First-principles data

Task: estimate the rev-vdW-DF2 result for the band of the symmetric C-H stretch of CH3 bonded to Si (3 modes per cell) at the reacting site before the step O-SiMe3* + TiCl4 → O-TiCl3* + SiMe3Cl (earlier: SiMe3(NMe2) binds at O-H and loses NMe2 as HNMe2) on hydroxylated α-Al2O3(0001), with 15.3 bridging OH per nm² (1.4 nm² cell).
Answer: average interatomic distance in the bonds that stretch 1.104 Å

Task: estimate the r²SCAN ΔSCF on r²SCAN+rVV10 geometries result for a surface C atom (bonded to 3 C, and to Cl of the adsorbate; 0.1 Å above the adsorbate-free surface's top heavy atom) beside intact adsorbed HfCl4 on clean diamond(100) in the symmetric-dimer (2×1) structure (adsorbed at an areal density of 0.99/nm²) (remark: its lab check passed, but had no case like this; a lower magnetic state wasn't used).
Answer: C 1s BE (vs. E$_{vac}$ of the adsorbate-free surface, one-point calibration to experiment) 291.81 eV, ΔE$_B$(C 1s) relative to the substrate line 0.85 eV, initial-state part of BE(C 1s) − BE(substrate C 1s) 1.08 eV and ΔBE_final(C 1s) vs. substrate peak -0.23 eV

Q: What does optB88-vdW//rev-vdW-DF2 give for the bond-breaking step N$_2$H$_4$* → NH$_2$NH* + H* on fluorine-precovered iridium (211), 12.8 F nm⁻² (slab area 1.09 × 10⁻¹⁴ cm² per cell) (remark: the same calculation in rev-vdW-DF2 missed its lab check on clean surfaces' barriers; any barrier to entering the layer is left out)?
A: The apparent activation energy relative to the gas-phase reactant is -1.78 eV.

Task: estimate the DFT-HSE06 result for the point defect Ru$_\text{Ga}$ in wurtzite gallium nitride (charge 0, spin 1/2, about Cs symmetry, nucleus: Ga with 4 N at 1.94 to 1.95 Å, 3.17 Å from the atom with the most spin, mean of 2 alike) (remark: the isotropic part lacks core polarization).
Answer: A$_{iso}$(⁶⁹Ga) -13.5 MHz and Ga-69 dipolar hyperfine constant A$_{dip}$ (A∥ = A$_{iso}$ + 2A_dip) 1.26 MHz

Q: What does PBE0-D3(BJ)//ωB97X-D3(BJ) give for gaseous FeO (name: iron monoxide)?
A: The adiabatic electron affinity (EA_a) is 1.38 eV.

Q: What does RPBE at r²SCAN's lattice give for interstitial H in alpha-quartz GeO2 (space group P3121) (charge +1, C1 symmetry)?
A: The H–O bond length at the defect is 0.998 Å and the d(H···O) from the defect H to the closest acceptor it faces is 1.999 Å.

Q: What does r²SCAN+rVV10 give for the reaction B-N + HBr → B-Br + H-N of one molecule with one B-N bond in amorphous SiBCN network in which 8% of the atoms are hydrogen (simulation cell Si$_{28}$B$_{24}$N$_{54}$C$_8$H$_{10}$) (at one 1.44 Å bond picked as typical, with the attacked B bonded to 2 N and 1 C, and the leaving N to 2 B and 1 Si at angles of 98° and 129° to the bond, with the molecule beside it, before it reacts) (remark: the glass is a bond-switching model)?
A: The net Bader charge of the boron atom under attack is 2.07 e, the Bader charge on the leaving N atom is -2.28 e, the Bader charge on the Br atom of the molecule is -0.12 e and the Bader charge q(H) of the transferred atom is 0.15 e.

Q: What does r²SCAN on r²SCAN+rVV10 geometries give for reacted CH2 (inserted into a surface Si-Si bond) on Si(100)-(2×1), with one Cl on each dimer atom (coverage 0.85 per nm²) (remark: other products may be lower)?
A: The ΔE$_{vac}$ relative to the adsorbate-free surface is -0.14 eV.

Task: estimate the r²SCAN on HSE06 geometries result for C on N's site next to Ga on Al's site in wurtzite AlN (space group P63mc) (charge +1, spin 1, about C1 symmetry) (remark: such values missed their lab check; not corrected for spin contamination; values under 150 MHz may be the supercell's).
Answer: spin-spin dipolar zero-field splitting parameter D 14456 MHz and spin-spin ZFS parameter abs(E$_{SS}$) 142 MHz

Task: estimate the HSE06 ΔSCF on r²SCAN+rVV10 geometries result for a C atom (in a molecule with no bond to the surface; bonded to O and 2 C; one of 2 alike) of intact adsorbed 2,2,6,6-tetramethyl-3,5-heptanedione (enol) on TMS-functionalized α-cristobalite SiO$_2$(101) with 2.4 O-TMS and 2.4 OH per nm² (adsorbed at an areal density of 0.61/nm²) (remark: its lab check passed, but had no case like this; one of several forms of this termination).
Answer: C 1s BE (vs. E$_{vac}$ of the adsorbate-free surface, one-point calibration to experiment) 292.34 eV

Task: estimate the PBEsol on HSE06 geometries result for Ga on Si's site next to Ti on Si's site in 4H-SiC (space group P63mc) (4H polytype, charge 0, spin 1/2, on the hexagonal site of Si and the quasi-cubic site of Si, about Cs symmetry, nucleus: C with 4 Si at 1.87 to 1.89 Å, 2.99 Å from the atom with the most spin, mean of 2 alike) (remark: probably depends on the cell's size).
Answer: isotropic ¹³C hyperfine coupling constant 1.39 MHz, dipolar part of the ¹³C hyperfine interaction, (A∥ − A$_{iso}$)/2 2.54 MHz and Voronoi spin population of the atom 0.023 electrons

Q: What does r²SCAN ΔSCF give for the La$_\text{Hf}$–F$_\text{i}$ center in monoclinic hafnium oxide (charge -2, atom: Hf with 7 O at 2.00 to 2.32 Å and 1 F at 2.24 Å, 2.2 Å from the defect) (remark: such values missed their lab check, which had only other elements; the frozen core may make Hf's shifts 10 to 20% too large)?
A: The Hf 4f core-level binding energy shift from the defect-free crystal is -0.39 eV, the initial-state contribution to the Hf 4f core-level shift relative to the perfect crystal is -0.36 eV and the final-state term of the Hf 4f CLS (referenced to the defect-free bulk) is -0.03 eV.

Task: estimate the DFT-r2SCAN result for cubic boron phosphide (BP) (space group No. 216) (under uniaxial tension along [110], all other stress components relaxed).
Answer: length of the most stretched B–P bond at 12.5% tensile strain 2.101 Å, length of the most stretched B–P bond at 15% tensile strain 2.131 Å, length of the most stretched B–P bond at 17.5% tensile strain 2.160 Å and length of the most stretched B–P bond at 20% tensile strain 2.190 Å

Task: estimate the r²SCAN+rVV10 result for a lone Cr ad-atom on Pt(100) (remark: this method missed its lab check on metal adatoms).
Answer: energy of adsorption from the free atom (negative for stable adsorption) -4.397 eV

Task: estimate the LC-ωPBE-D3(BJ)/SMD//B3LYP-D4 result for the aqueous cleavage of the Sn-O bond of Sn(OH)3-OSn(OH)3 (a cluster model of SnO2) by H3PO4 (4 further explicit waters, etchant at 1 mol/L, a path on which the metal first binds the new group) (remark: this method missed its lab check; includes the metal's uptake of water; the metal may hold too few waters; forms with a further bridge, which can be much lower, were left out).
Answer: complexation free energy at 25 °C (reactant complex minus separated reactants) -108.3 kJ/mol, Gibbs energy of activation Δ‡G for TS1 measured from the isolated reactants (formation of the Sn-O bond, 25 °C) -79.9 kJ/mol, ΔG(separated reactants → intermediate) at 25 °C, with the bond still intact and a new ligand other than water on the metal -123.7 kJ/mol and Gibbs energy ΔG of the post-reactive complex relative to the reactants at infinite separation (25 °C) -96.2 kJ/mol

Task: estimate the optB88-vdW//rev-vdW-DF2 result for Si$_2$Cl$_6$ decomposition (Si$_2$Cl$_6$* → 2 SiCl$_3$*) on Co/Si-terminated CoSi(100) predosed with 3.4 CO per nm² (slab area 1.17 × 10⁻¹⁴ cm² per cell) (remark: the same calculation in rev-vdW-DF2 missed its lab check on clean surfaces' barriers; only an estimate, as no saddle converged).
Answer: intrinsic activation energy of the surface step, from the adsorbed reactant 0.92 eV and ΔΔE_TS (covered − clean, each vs. gas phase) 1.17 eV

Task: estimate the rev-vdW-DF2 result for Al/Ru-terminated RuAl(110) with adsorbed HMe-amd (HMe-amd: N,N'-dimethylacetamidine) (remark: this method missed its lab check).
Answer: E$_{ad}$ (negative = bound) -2.07 eV and E$_f$ [CH$_4$(g)/NH$_3$(g)/H$_2$(g) reference] 2.48 eV

Task: estimate the binary-encounter-Bethe (BEB) theory on G0W0 levels//ωB97X-D3(BJ) result for gaseous MgO (name: magnesium monoxide) (remark: not checked against measurements; spin-contaminated).
Answer: ⟨σ$_{ion}$ v⟩ for Maxwellian electrons at kT_e = 2 eV 4.9e-16 m³/s, ⟨σ$_{ion}$ v⟩ for Maxwellian electrons at kT_e = 3 eV 2.7e-15 m³/s, ⟨σ$_{ion}$ v⟩ for Maxwellian electrons at kT_e = 5 eV 1.2e-14 m³/s and ⟨σ$_{ion}$ v⟩ for Maxwellian electrons at kT_e = 10 eV 4.6e-14 m³/s

Q: What does harmonic transition-state theory on RPBE//rev-vdW-DF2 give for Si$_3$H$_8$* → SiH$_3$SiH$_2$SiH$_2$* + H* over Si-terminated NiSi$_2$(111) in the presence of 1.7 PF$_3$ per nm² (slab area 1.15 × 10⁻¹⁴ cm² per cell) (remark: only an estimate, as no saddle converged; the reactant is unbound in this method, so this means little)?
A: The log10 k$_f$(200 °C) in s⁻¹ is 5.6, the log10 k$_f$(300 °C) in s⁻¹ is 6.7 and the log10 k$_f$(400 °C) in s⁻¹ is 7.6.

Task: estimate the G0W0@r²SCAN + r²SCAN relaxation energies result for the point defect Pt$_\text{In}$ in monoclinic indium aluminum nitride (InAl$_7$N$_8$) (space group No. 8) (chemically ordered alloy) (remark: spin-orbit coupling matters here, and is left out; less sure for a partly filled d or f shell; a charge may not be stable; an unsure finite-size correction; the host's gap may be too narrow; not converged with the cell's size; not checked against measurements).
Answer: triple donor level (3+/2+) above E$_v$ 0.15 eV

Task: estimate the PBEsol ΔSCF on r²SCAN+rVV10 geometries result for an F atom (bonded to 3 Ta of the surface; one of 2 alike) of reacted MoF6 (split into F4Mo (on Ta) and 2 × F (on Ta)) on bare θ-TaN(0001), ending in Ta (adsorbed at an areal density of 1.12/nm²) (remark: not checked against measurements; the surface is metastable, as it has a lower form; other products may be lower).
Answer: F 1s BE shift (after adding the work function of the surface without adsorbates, reference: F attached to Mo in MoF$_6$ vapor) -2.03 eV

Task: estimate the RPBE ΔSCF on r²SCAN+rVV10 geometries result for a surface W atom (bonded to 10 W, and to C of the adsorbate; level with the adsorbate-free surface's top heavy atom) beside reacted COS (split into CO (on W) and S (on W)) on bare (110)-oriented tungsten surface (adsorbed at an areal density of 0.88/nm²) (remark: its lab check passed, but had no case like this; other products may be lower).
Answer: BE(W 4f7/2) relative to the Fermi edge with single-line experimental calibration 31.20 eV and ΔE$_B$(W 4f7/2) relative to the substrate line -0.19 eV

Q: What does DFT (LDA) give for a bilayer of ZrSSe (Se-Zr-S from the bottom) on GaSe sliding from AbbA BaC to AbbA CbA stacking (stacking order: bottom → top, anions: uppercase, in-plane lattices: strained to match) (remark: not checked against measurements)?
A: The peak interlayer shear stress (out of AbbA CbA stacking) is 553 MPa.

Task: estimate the optB88-vdW on rev-vdW-DF2 geometries result for an ordered monolayer of the sulfonic acid C12H26O3S (R-SO3H → RSO3* + H*, R = dodecyl, H* on a surface anion) on bare MgO(100) surface (coverage 3.25 molecules nm⁻², 2 per surface cell) (remark: this kind of calculation missed its lab check; such changes were mostly too negative).
Answer: coating-induced vacuum level shift without band bending 1.33 eV

Task: estimate the DFT-r2SCAN result for the Si$_\text{In}$–Ti$_\text{In}$ center in bixbyite indium oxide (charge +2, on the In site with 6 O at 2.13 to 2.23 Å, atom: Ti with 6 O at 1.85 to 2.35 Å, part of the defect).
Answer: ground-state q$_{Bader}$(Ti) 2.29 e

Task: estimate the DFT-r2SCAN result for an O atom (of a hydroxyl; neighbours Zn at 2.00 Å (which has 4 O), In at 2.20 Å (5 O), In at 2.22 Å (5 O); H at 1.009 Å; 1.01 Å from the defect) at an O vacancy holding two H (charge +2; as one H on metal and a hydroxyl; the missing O was bonded to 2 In and 2 Zn; nearest metals Zn at 1.9 Å, In at 2.1 Å, Zn at 2.6 Å, In at 3.0 Å and In at 3.6 Å) in amorphous In-Zn oxide (In:Zn = 1:1) (remark: such values missed their lab check; a learned potential made the glass).
Answer: ¹⁷O C_Q -3.70 MHz and η (EFG) 0.40

Task: estimate the DD-PBE0 on HSE06 geometries result for the S$_\text{Ge}$–Si$_\text{Ge}$ center in diamond-cubic germanium (at the measured lattice, charge +1, spin 1/2, about Cs symmetry, nucleus: Si with 1 S at 2.26 Å and 3 Ge at 2.39 to 2.43 Å, part of the defect, 4.2 Å from the atom with the most spin).
Answer: Voronoi spin population of the atom 0.021 electrons

Task: estimate the LAK ΔSCF on r²SCAN geometries result for an O atom (of a hydroxyl; neighbours Ga at 1.88 Å (which has 5 O), Ga at 1.95 Å (4 O); H at 0.993 Å; 0.99 Å from the defect) at an O vacancy with two H 4.0 and 5.8 Å away (charge +2; as one H on metal and a hydroxyl; the missing O was bonded to 3 Ga; the metals nearest to the vacant site are Ga at 2.1 Å, Ga at 2.2 Å, Ga at 2.6 Å, Ga at 2.8 Å and Ga at 3.0 Å) in amorphous In-Ga oxide (In:Ga = 1:5) (remark: a learned potential made the glass; includes a lasting rearrangement of the glass; without the cell's charged background, about 0.2 eV higher per unit of positive charge).
Answer: ΔBE(O 1s) relative to the O mean in the defect-free film 1.05 eV

Q: What does HSE06-D3(BJ)//r²SCAN+rVV10 give for a neutral Al atom on Si's site in hydrogen-covered Si(001) (2×1 reconstruction, lateral strain −3.0%) (simulation box cross-sectional area: 2.22 nm2) (remark: its electronic state is in doubt; its k-points omit Γ, so the gap may be too wide)?
A: The calculated gap of the thin slab with its surface states (with Al in the third atomic layer (under a dimer row)) is 0.35 eV, the highest occupied level of the slab (with Al in the third atomic layer (under a dimer row), relative to vacuum) is -5.20 eV, the lowest unoccupied level of the slab (with Al in the third atomic layer (under a dimer row), relative to vacuum) is -4.85 eV, the calculated gap of the thin slab with its surface states (with Al in the fourth atomic layer (between the dimer rows)) is 0.22 eV, the highest occupied level of the slab (with Al in the fourth atomic layer (between the dimer rows), relative to vacuum) is -5.03 eV and the lowest unoccupied level of the slab (with Al in the fourth atomic layer (between the dimer rows), relative to vacuum) is -4.81 eV.

Q: What does harmonic transition-state theory on optB88-vdW//rev-vdW-DF2 give for N$_2$H$_4$* → NH$_2$NH* + H* on Mo(110) precovered with 4.5 N(CH$_3$)$_2$/nm² (slab area 1.12 × 10⁻¹⁴ cm² per cell) (remark: the same calculation in rev-vdW-DF2 missed its lab check on clean surfaces' barriers; the layer rearranges into a higher form than its reference, and a lower one may exist)?
A: The log10 k$_f$(200 °C) in s⁻¹ is 7.9, the log10 k$_f$(300 °C) in s⁻¹ is 8.7, the log10 k$_f$(400 °C) in s⁻¹ is 9.2 and the base-10 logarithm of the per-site reverse rate constant in s⁻¹ at 300 °C and unit coverages is -2.0.

Task: estimate the r²SCAN+rVV10 result for the reaction O-Sn(OMe)3* + H2O → O-Sn(OH)(OMe)2* + MeOH (co-reactant's ligand exchange; following O-H* + Sn(OMe)4 → O-Sn(OMe)3* + MeOH; the grafted Sn is bonded to one O and one OH of the surface) on hydroxylated rutile SnO2(110), with 4.7 terminal OH and 4.7 bridging OH per nm² (simulation box cross-sectional area: 1.29 nm2) (remark: sensitive to the slab's thickness; the starting surface has a lower form).
Answer: zero-point energy correction to the activation barrier from the adsorbed state -0.12 eV, change in zero-point energy from the separated reactants to the transition state 0.01 eV, ΔZPE_ads (pre-reaction state) 0.13 eV and ZPE(separated products) − ZPE(separated reactants) 0.04 eV

Q: What does HSE06 on r²SCAN geometries give for S-doped InSb (F-43m, 9.0×10²⁰ cm⁻³, 6.25% of Sb sites substituted) (periodically arranged neutral impurities, cell dimensions from r2SCAN+rVV10 for the undoped crystal, no spin-orbit interaction) (remark: this method missed its lab check; the Fermi level is uncertain; the sampled k-points may miss some valleys)?
A: The E$_F$ − E$_V$ is 1.271 eV and the blue shift of the absorption edge is 1.054 eV.